Simulation summary

Compound & Space group & Method & Largest linear electro-optic coefficient [pm/V] & Maximum electro-optic figure of merit n³r [pm/V] & Maximum n³r/ε with ε along the applied field [pm/V] \\
\hline
elemental selenium & C222_1 & r2SCAN and r2SCAN+rVV10 & 3.91 & 81.9 & 10.8 \\
Zr2Pt2AlSb & I-42d & r²SCAN & 0.27 & 17.1 & 0.84 \\
Cd2ZnTe2Se & Cmc2_1 & r2SCAN and r2SCAN+rVV10 & 4.34 & 82.8 & 7.89 \\
Ga2Te5 & Cmc21 & r2SCAN and r2SCAN+rVV10 & 11.4 & 435 & 34.0 \\